Simulation summary

We ran a learned potential, harmonic, on a structure that the potential relaxed and DFT didn't on Sr3AsI3 [Pm-3m] (element: Sr) and found that its lowest Γ-point optical phonon frequency from a machine-learned potential (negative if imaginary) is 8 cm⁻¹, its ω_max(Γ) (MLIP, no LO-TO splitting) is 144 cm⁻¹, its lowest phonon frequency at cell-doubling wavevectors from a machine-learning potential (negative if imaginary) is -17 cm⁻¹, its most negative phonon frequency (MLIP, 0 if no imaginary modes) is -17 cm⁻¹ and its highest phonon frequency from a machine-learned interatomic potential is 176 cm⁻¹.
When RbGaSbH [#156] (temperature: 300, bands: hse06, carriers: electrons, doping: 19) is calculated with perturbation theory (r2SCAN), the high-frequency dielectric constant used as input to AMSET is 8.1.
We ran r2SCAN on AlB2-type BaGa2 [P6/mmm] and found that its density is 5.31 g/cc, its formation energy with respect to competing phases is -53 meV per atom, its cohesive energy is 3.15 eV per atom and its density of states at the Fermi energy is 0.61 per eV per atom.
When K3Cu3P2 [#166] (temperature: 300, carriers: electrons, doping: 19) is calculated with r2SCAN's bands with HSE06's correction to the gap (without spin-orbit coupling), the computed E_CBM − E_VBM of the bands used is 2.08 eV.
When AuSiAs [R3m] is calculated with r2SCAN+D4, the density is 7.43 g/cc.
When MoMnRuRh [#99] is calculated with r2SCAN, the formation energy is -0.14 eV per atom.
When IrSb2 [P21/c] is calculated with r2SCAN, the atomic volume is 22.4 Å³ per atom.
When LiMgGa [#189] is calculated with r2SCAN, the width of the spectral range with hyperbolic behavior is 0.17 eV, the chroma C* is 6, the CIELAB lightness is 85, the a* (+ red, − green) is -5, the CIE 1976 colour parameter b* is -4 and the minimum plasma frequency over polarization directions is 4.34 eV.